Computed values

compound & symmetry & method & ρ [g/cc] & E_compound − E_competing phases [meV/atom] & cohesive energy per atom [eV per atom] \\
\hline
IrSb6O12 & No. 148 & r2SCAN & 6.13 & 213 & 4.18 \\